Calculated properties

hexagonal AlSe (aluminum monoselenide) (P63mc), two-dimensional structure, 1-layer by LDA → cleaving energy 0.13 J m-2
rhombohedral ordered AlAs0.6Sb0.4(11-20) surface (R3m), 4.1-Å-thick slab by HISS+SOC → EA 3.51 eV
rhombohedral ordered InP0.75Sb0.25 (R3m), neutral Sb vacancy, 32-atom cell, chemical potentials of the pure elements by r2SCAN (remark: doubtful) → defect formation enthalpy ΔH_f 1.79 eV
tetragonal Cu1 Ir4 La2 P3 (P-4m2), Lu at the La position, substitution level 1/6 by r2SCAN → substitution energy 0.35 eV